Computed values

We ran r2SCAN+rVV10 on KAl6O2N5 (P-4m2) and found that its ρ is 3.24 g/cm^3, its energy above the convex hull of competing phases is 68 meV/atom and its cohesive energy of the solid is 5.74 eV/atom.